- RbGaBr3 (space group C2/m, monoclinic): r2SCAN (remark: without LO-TO splitting) highest zone-center phonon 311 cm-1
- MoSnO4 (space group P213), -1.5% biaxial strain in the (001) plane: PBEsol static dielectric constant 19.6
- Ge13C (space group I-4m2, tetragonal): r2SCAN volume 21.1 Å³/atom
- cubic Na3Sb (space group Fm-3m, cubic), -0.5% [001] uniaxial strain: r2SCAN calculated band gap 1.20 eV [measured: Na3Sb (hexagonal, P63/mmc): band gap 1.1 eV (n-type photocathode)]
- Ta5Cr (space group C2/m, monoclinic), -1% [001] uniaxial strain: r2SCAN lattice constant a 10.31 Å, lattice constant b 3.209 Å, lattice constant c 6.463 Å, density 15.63 g/cm³, mean distance to the nearest neighbour 2.725 Å, shortest distance from Ta to its first shell of neighbours 2.690 Å
- RhCu3 (space group Pmmm, orthorhombic), in the unit cell of AuCu3: r2SCAN (remark: doubtful: the cells may be in different spin or electronic states, so their differences needn't come from the stated change) density of states within about 0.2 eV of the Fermi level 0.709 states/eV per atom, mean Fermi velocity 3.801 10⁵ m/s, Drude plasma energy (mean over directions) 5.552 eV, resistivity times mean free path, ρλ (mean over directions) 8.477 10⁻¹⁶ Ω m²
- anti-CdI2-type Ti2O: BEEF-vdW density of states within about 0.2 eV of the Fermi level 0.359 states/eV per atom, mean Fermi velocity 3.774 10⁵ m/s
- L12 Au3Cu, -1.5% [111] uniaxial strain: PBEsol calculated band gap 0.00 eV [measured: unstrained Au3Cu (ordered L1_2, Pm-3m): band gap 0 eV (metallic, no gap)]